DFT results

HfPtGe (space group Pnma) / vdW-DF-cx / mass per unit volume 14.91 g/cm³ / formation energy ΔEcp relative to the most competing phases 14 meV atom⁻¹ / electronic density of states at the Fermi level N(EF) 0.07 per eV per atom
SnVF4 (space group P21/c) / r2SCAN+U+rVV10 / V/N 14.3 Å3/atom